Q: What does r²SCAN+rVV10 with HSE06 band edges give for Fm-3m SrF2(111) on Pnma SrGd2O4(001) (remark: 4f levels left out)?
A: The VBO (SrF2 − SrGd2O4) is -3.39 eV and the CBO (SrF2 − SrGd2O4) is 0.596 eV.

Q: What does r²SCAN+rVV10 with HSE06 band edges give for Fm-3m Ag(111) on Fm-3m CdF2(111), fit 2 (remark: this method failed a lab check: a barrier's change between two metals on one substrate)?
A: The Φ_Bn is 0.443 eV and the Φ_Bp is 4.78 eV.

Q: What does a dielectric-dependent hybrid+SOC give for the β-(In0.125Ga0.875)2O3–β-(Al0.625Ga0.375)2O3 heterointerface grown on β-Al0.5Ga1.5O3(010) (remark: this method failed a lab check: barrier for holes)?
A: The VBO (β-(In0.125Ga0.875)2O3 − β-(Al0.625Ga0.375)2O3) is 0.0432 eV.

Task: estimate the r²SCAN+rVV10 with HSE06 band edges result for a NaI(110)/Zn2SnO4(100) [spinel (110)] stack.
Answer: VBO (NaI − Zn2SnO4) 0.929 eV and CBO (NaI − Zn2SnO4) 2.58 eV